Computed values

formula	space group	method	remark	result
KSrHgBi	F-43m	WC	-	hole mass (harmonic mean over directions) 0.397 m_e
V5Ga	#10	PBEsol	-	density of states within about 0.4 eV of the Fermi level 1.050 states/eV per atom; highest zone-centre vibration of the computed cell 318.0 cm⁻¹
Mg2IrSi2	#127	mBEEF	-	theoretical band gap 0.00 eV
Ga2AlAsTe3	Cm	HSE06	doubtful	hole mass (harmonic mean over directions) 0.349 m_e